Computed values

rev-vdW-DF2 gives S in Cmme (at 8 GPa) (remark: doubtful: the gap is so narrow that the bands may be crossed or inverted) a computed energy band gap of 0.09 eV. In the lab, S (native sulfur, Fddd) at ambient pressure shows a band gap of 2.6 eV (approximate).

sX-LDA gives CsHI2 in I4/mcm, no. 140 (remark: without LO-TO splitting) a maximum zone-center phonon frequency (no LO-TO splitting) of 724 cm⁻¹.